formula	space group	system	theory	remark	result
amorphous HfO₂ surface with an OH density of 6.7 nm⁻²	-	reaction O-H* + Hf(MeCp)2Me(OMe) → O-Hf(MeCp)2(OMe)* + CH4 (Hf(MeCp)2Me(OMe) = methoxo(methyl)bis(methylcyclopentadienyl)hafnium) at a full inhibitor layer of acetylacetone (enol) (bound by Hacac + OH* → C5H7O2* + H2O; 3.3 per nm²), 1.19 nm² cell, gas at 10 Pa	transition-state theory on ωB97M-V//r2SCAN+rVV10	not checked against measurements; a higher saddle may lie on the way; a spectator ligand has slipped on or left its metal; a surface atom is drawn up, over an unknown barrier; an unconfirmed saddle; one patch of a glass that a learned potential made; the separated products may be too high; with estimated vibrations	log10 of the net rate per site in s⁻¹, ignoring competing reactions (150 °C) -30.6; log10 of the net rate per site in s⁻¹, ignoring competing reactions (250 °C) -25.7; log10 of the net rate per site in s⁻¹, ignoring competing reactions (350 °C) -22.3
IGZO	No. 10	O-site Se, Ga and Zn ordered in rows, charge +1, spin 1/2, on the O site with 2 Ga and 2 Zn at a mean 2.03 Å, about Cs symmetry, nucleus: Se with 2 Ga at 2.33 Å and 2 Zn at 2.35 to 2.51 Å, part of the defect and with the most spin	PBEsol on HSE06 geometries	this charge is never the stable one; the isotropic part lacks core polarization; in a test radical the isotropic part was over 25% off the all-electron value	isotropic ⁷⁷Se hyperfine coupling a 67.5 MHz; axial ⁷⁷Se hyperfine coupling b (A∥ = a + 2b) 265 MHz
corundum (aluminum oxide)	-	O-site N neighboring O-site N, charge -1, spin 1/2, about C1 symmetry, nucleus: Al with 2 N at 1.84 to 1.99 Å and 4 O at 1.87 to 2.09 Å, 1.99 Å from the atom with the most spin	r2SCAN on HSE06 geometries	the isotropic part lacks core polarization	isotropic ²⁷Al hyperfine coupling a -25.9 MHz; axial ²⁷Al hyperfine coupling b (A∥ = a + 2b) 2.11 MHz
CH₂CCH₂/RuAl(100) (Al-terminated)	-	-	RPBE//rev-vdW-DF2	the same calculation in rev-vdW-DF2 missed its lab check on binding energies	harmonic free energy of adsorption at 10 Pa (200 °C) 0.17 eV; harmonic free energy of adsorption at 10 Pa (300 °C) 0.44 eV; harmonic free energy of adsorption at 10 Pa (400 °C) 0.70 eV
Ge-H cleavage in GeH(GeH₃)(OH)-H by F⁻ (Ge cluster model, aqueous)	-	3 further explicit waters, etchant at 1 mol/L, associative path	ωB97M-V/C-PCM//B3LYP-D4	this method missed its lab check; no saddle was found, so a constrained structure stands in for it	Gibbs energy of the second transition state relative to the separated reactants (Ge-H breaks, 25 °C) 138.2 kJ/mol
amorphous phase of In-Ga-Zn-O with 1:3:6 cation stoichiometry	-	O atom (bonded to 2 Ga and 2 Zn at 1.88 to 2.10 Å), defect-free, quenched sample 2	r2SCAN with semicore states	such values missed their lab check; a learned potential made the glass	quadrupole coupling C_Q of ¹⁷O 2.86 MHz
dissociation of an isolated TiH₂Cl₂ molecule into TiHCl₂ and H⁻ upon capture of a free electron	-	-	B2GP-PLYP-D3(BJ)//ωB97X-D3(BJ)	not checked against measurements	thermochemical threshold energy at 0 K 1.70 eV
SiO₂(101) (α-cristobalite, single SiOH: 4.9 nm⁻²)	-	Cl atom (in Cl4W; bonded to W; Cl-W 2.29 Å; one of 2 alike) of the adsorbed product of the step O-H* + WCl5 → O-WCl4* + HCl, coverage 0.61 per nm²	PBEsol ΔSCF on r2SCAN+rVV10 geometries	its lab check passed, but had no case like this; the product may have lower forms	core-level Cl 2p3/2 binding energy (from the vacuum level of the adsorbate-free surface, calibrated to one measured line) 204.89 eV
bare Si(100) p(2x2) slab with tilted dimers	-	one impact of a neutral 25 eV Ar atom, incident along the normal, aimed at a point 0.1 Å from the middle of the widest gap between the top atoms, on a line that passes 2.00 Å from Si 1.4 Å below the top and 0.10 Å from Si 2.7 Å below the top, slab at 0 K, depths below the host's highest atom, negative above it	r2SCAN molecular dynamics	one trajectory, not a mean	kinetic energy of the projectile (at 1.2 fs) 25.03 eV; kinetic energy of the projectile (at 7.1 fs) 24.98 eV; kinetic energy of the projectile (at 13 fs) 24.68 eV; kinetic energy of the projectile (at 19 fs) 23.51 eV; kinetic energy of the projectile (at 25.3 fs) 19.93 eV; kinetic energy of the projectile (at 32.4 fs) 12.51 eV
clean molybdenum (110) surface	-	reaction Ru(tmm)(CO)3 → C7H5O3Ru* + H* (by C-H scission; Ru(tmm)(CO)3 = tricarbonyl(trimethylenemethane)ruthenium) at a full inhibitor layer of butanethiol (bound by BuSH → C4H9S* + ½ H2; 5.9 per nm²), less one molecule per cell,, 1.54 nm² cell, gas at 10 Pa	transition-state theory on rev-vdW-DF2//r2SCAN+rVV10	not checked against measurements; an unconfirmed saddle; assumes that the H is carried off; with estimated vibrations	log10 of the net rate per site in s⁻¹, ignoring competing reactions (150 °C) -9.0; log10 of the net rate per site in s⁻¹, ignoring competing reactions (250 °C) -7.9; log10 of the net rate per site in s⁻¹, ignoring competing reactions (350 °C) -7.1
reaction Ru(C2H5)Cp(CO)2* → Ru(cyclo[CCHCHCHCH])(C2H5)(CO)2* + H* on Ru(10-15)	-	-	rev-vdW-DF2	this method puts whole depositions too far uphill	reaction energy (each species adsorbed separately) -1.56 eV
gas-phase dissociation InMe(NH2)⁺ → In(NH2)⁺ + CH3	-	-	ωB97M-V//ωB97X-D3(BJ)	not checked against measurements	dissociation energy at 0 K 2.52 eV
hydroxylated (0001) slab of wurtzite ZnO (bridging OH: 5.6 nm⁻²)	-	surface O atom (bonded to Zn, and to Hf of the adsorbate; accepting an H bond from O; 0.5 Å above the adsorbate-free surface's top heavy atom) beside the adsorbed product of the step O-H* + Hf(NMe2)4 → O-Hf(NMe2)3* + HNMe2, coverage 0.92 per nm²	r2SCAN ΔSCF on r2SCAN+rVV10 geometries	its lab check passed, but had no case like this; the slab has an unscreened polarization field; the slab's own field lowers the top's lines by roughly 0.2 eV against the substrate's; the product may have lower forms	core-level O 1s binding energy (from the vacuum level of the adsorbate-free surface, calibrated to one measured line) 532.48 eV; core-level O 1s binding-energy shift (relative to the substrate's own line) -0.79 eV; initial-state part of the O 1s shift (relative to the substrate's own line) -0.96 eV
isolated neutral Co–Ir atom pair	-	lowest electronic state found, spin-unrestricted	scalar-relativistic r2SCAN	-	expectation value of S² (0.8 Å apart) 2.12; expectation value of S² (0.9 Å apart) 2.14; expectation value of S² (1 Å apart) 2.14; expectation value of S² (1.1 Å apart) 2.13; expectation value of S² (1.2 Å apart) 2.00; expectation value of S² (1.3 Å apart) 2.01
4H-SiC (P63mc) with N on 2.08% of the C sites (1.0×10²¹ cm⁻³)	-	periodic array of neutral dopants, site beside 4 Si (quasi-cubic), at the undoped r2SCAN lattice, site symmetry 3m, no spin-orbit coupling	TASK on r2SCAN geometries	not checked against measurements; another form is close in energy, and other methods may prefer it	shift on doping of the lowest level into which the conduction band edge splits -0.309 eV; spectral weight of the lowest level into which the conduction band edge splits 30 %; shift on doping of the second-lowest level into which the conduction band edge splits -0.018 eV; spectral weight of the second-lowest level into which the conduction band edge splits 66 %
TiN(100) (clean surface)	-	reaction [C6H6N]* + MoO2Br2 → Br* + [C6H6N]MoO2Br at a full inhibitor layer of aniline (bound by aniline → C6H6N* + ½ H2; 4.5 per nm²), 1.78 nm² cell, gas at 10 Pa	transition-state theory on rev-vdW-DF2//r2SCAN+rVV10	not checked against measurements; from a constrained structure, not a true saddle; its electronic state is in doubt; the top may be a constrained point on the way into the layer; with estimated vibrations	log10 of the rate constant of the reaction from the adsorbed state in s⁻¹ (400 °C) -5.3
a-SiOₓ with x = 1.5 and one extra Al atom	-	charge +1, Fermi level at mid-gap, mean over cells' lowest sites	r2SCAN+rVV10 on r2SCAN geometries	not checked against measurements; the glass is a bond-switching model	solution energy (against bulk Al) 1.56 eV; solution energy (against a free Al atom) -2.18 eV
polar o-phase (Pca21) ZrO₂ (010) film with 6 layers of metal ions and vacuum on both sides	-	polar axis c, with 4 H2O taken up on each face per 27 Å² cell	LDA on r2SCAN+rVV10 geometries	not checked against measurements; some molecules are loosely bound and turn easily; sensitive to the arrangement of H	magnitude of the difference between its faces' vacuum levels 1.38 eV
gas-phase dissociative ionization e⁻ + SiHMe(OEt)2 → SiHMe(OEt)⁺ + OEt + 2 e⁻	-	-	CCSD(T)//ωB97X-D3(BJ)	not checked against measurements; a structure keeps a stray imaginary mode	thermochemical threshold energy at 0 K 11.54 eV
cubic diamond (carbon)	-	B at an interstitial site, charge +1, no free-carrier scattering, 1e20 defects/cm³, 300 K, relaxation-time approximation	PBEsol (partly with r2SCAN force constants) + T-matrix and Boltzmann transport	the same calculation in r2SCAN missed its lab check on dopants that give free carriers; from a small supercell, whose images affect the defect strongly	phonon frequency (below which 50% of the heat is carried) 4.6 THz; phonon mean free path (below which 50% of the heat is carried) 1300 nm
clean platinum (111) surface	-	reaction C5H14NSi* + H2O → SiMe3(NMe2) + OH* at a full inhibitor layer of (dimethylamino)trimethylsilane (bound by SiMe3(NMe2) → SiC5H14N* + ½ H2; 1.8 per nm²), 1.67 nm² cell, gas at 10 Pa	transition-state theory on r2SCAN+rVV10	this method missed its lab check on layers' densities and losses	log10 of the rate constant of desorption of the gaseous product in s⁻¹ (250 °C) 7.6; log10 of the reaction probability per collision (250 °C) -13.6
4H-silicon carbide	No. 186	Si-site Mn, 4H polytype, charge -1, spin 2, on the quasi-cubic site of Si, about Cs symmetry, nucleus: Si with 4 C at 1.87 to 1.90 Å, 3.05 Å from the atom with the most spin	DD-PBE0 on HSE06 geometries	-	net spin on the atom (in its Voronoi cell) 0.005 electrons
wurtzite GaN with La on 16.7% of the cation sites	-	(0001) film at -3% biaxial strain, one quasi-random Ga40La8N48 cell	r2SCAN+rVV10	-	effective coordination number of Ga 4.0; mean bond length of Ga 1.941 Å; effective coordination number of La 4.0; mean bond length of La 2.321 Å; effective coordination number of N 3.5; mean bond length of N 1.954 Å
the Ir vacancy on fcc Ir(110)	-	ideal cut	RPBE	not checked against measurements	formation energy (against the bulk) 0.45 eV
monoclinic Hf₀.₅Zr₀.₅O₂, space group P21/c, with Si substituted on 6.25% of the cation sublattice	-	clamped to the polar phase's (111) plane at +3% biaxial strain, in its own lowest orientation, one quasi-random Hf15Zr15Si2O64 cell	r2SCAN+rVV10	not checked against measurements	mean static permittivity (at fixed strain) 20.1; static permittivity normal to the film (at fixed strain, with its long axis at about 55° to the film's normal, its twofold axis at about 55° to the film's normal and the normal within its obtuse angle) 19.7; mean optical permittivity 4.75; lowest principal static permittivity (at fixed strain) 16.5; middle principal static permittivity (at fixed strain) 21.4; highest principal static permittivity (at fixed strain) 22.4
amorphous phase of In-Ga-Zn-O with 3:2:1 cation stoichiometry	-	O atom (neighbours In at 2.06 Å (which has 4 O), In at 2.15 Å (4 O), In at 2.24 Å (6 O); 3.65 Å from the defect) at an O vacancy holding one H (charge 0; as H on metal; the missing O was bonded to 1 In, 2 Ga and 1 Zn; nearest metals In at 1.8 Å, Ga at 2.0 Å, Zn at 2.2 Å, Ga at 2.5 Å and Ga at 3.5 Å)	r²SCAN	a learned potential made the glass; it may ionize in a larger cell; this form is never the stable one in HSE06	net s spin on the atom (in its PAW sphere) 0.005 electrons; net p spin on the atom (in its PAW sphere) 0.052 electrons
gas-phase electron-impact dissociative ionization e + SiOBr₂ → SiBr₂⁺ + O + 2e	-	-	CCSD(T)//ωB97X-D3(BJ)	not checked against measurements	thermochemical threshold energy at 0 K 14.72 eV
isolated neutral Sr–Ba atom pair	-	lowest electronic state found, classical scattering by the repulsive part of the potential, by centre-of-mass energy	scalar-relativistic CCSD(T)	not checked against measurements; less sure, as one determinant describes the pair poorly	momentum-transfer cross section (at 100 eV) 6.19 Å²; momentum-transfer cross section (at 300 eV) 3.69 Å²; momentum-transfer cross section (at 1000 eV) 1.92 Å²; momentum-transfer cross section (at 3000 eV) 1.02 Å²
single N-for-O substitution in an amorphous oxide with cation composition In:Ga:Zn = 10:1:1	-	at an O site originally bonded to In at 2.15 Å, In at 2.15 Å, In at 2.21 Å, In at 2.21 Å	HISS	a learned potential made the glass; not checked against measurements, and a related check on crystals missed; a single hole may be bound too weakly; one site in one model	transition level below conduction band (+1/0) 1.50 eV; transition level below conduction band (0/-1) 1.44 eV; transition level above valence band (+1/0) 1.49 eV; transition level above valence band (0/-1) 1.54 eV
δ-ZnCl₂ cut to expose its (100) plane	-	reaction Zn* + 2 Cl* + N2H4(g) → Zn vacancy + ZnCl2(N2H4)(g) at a top Zn atom (originally bonded to 4 Cl), 1.82 nm² cell	ωB97M-V//r2SCAN+rVV10	not checked against measurements	overall reaction energy per atom removed 1.51 eV
Mg at the coincidence interface of Rh(111) with Ti-terminated TiN(111)	-	one solute atom per 1.00 nm², matched at 16:13 surface cells, rotated by 13.9°, TiN strained by -0.4% and -0.4%	r²SCAN	this method missed its lab check; an idealized interface, with no sites tried inside the TiN; the conductor would break within itself first	Rice-Wang change in the work of separation per solute atom (negative if embrittling) (solute on the Rh fracture surface) -0.63 eV; change in the work of separation per area (solute on the Rh fracture surface) -0.10 J/m²
trinickel silicide	No. 221	H at an interstitial site, under 1 bar of H2, if no compound forms	PBEsol on rescaled r2SCAN geometries	not checked against measurements	log10 of the solubility in H atoms per host atom (800 °C) -2.6